First-principles data

an As vacancy with added 2 F near the interface of Al2O3 on As-terminated GaAs(001) (0.7 Å into the GaAs from interface 1, the upper As-terminated (001) face of GaAs against Al2O3) was studied in r²SCAN (remark: one site in one model; includes a wider rearrangement of the stack; the defect moves or rebonds away from this site; not checked against measurements), where its passivation energy gain relative to 2 free F atoms (positive = bound), for charge -1 both with and without the added atoms equals 11.80 eV, its E<sub>b</sub>(2 F), free-atom reference, positive if bound, E<sub>F</sub> = E<sub>VBM</sub> + E<sub>g</sub>/2 of GaAs equals 12.30 eV and its E<sub>b</sub>(2 F), free-atom reference, positive if bound, E<sub>F</sub> at E<sub>C</sub>(GaAs) equals 11.80 eV.

an O vacancy with added 2 F near the interface of nitrided SiO2 on the polar faces of 4H-SiC (0.9 Å deep in nitrided amorphous SiO<sub>2</sub>, counted from interface 1 (Si face (0001) of 4H-SiC)) was studied in r²SCAN (remark: one site in one model; not checked against measurements), where its passivation energy gain relative to 2 free F atoms (positive = bound), for charge 0 both with and without the added atoms equals 11.32 eV, its binding energy (positive if bound) relative to 2 free F atoms (Fermi level at the VBM of 4H-SiC) equals 11.32 eV, its binding energy (positive if bound) relative to 2 free F atoms (Fermi level at mid-gap of 4H-SiC) equals 11.32 eV and its binding energy (positive if bound) relative to 2 free F atoms (Fermi level at the CBM of 4H-SiC) equals 11.32 eV.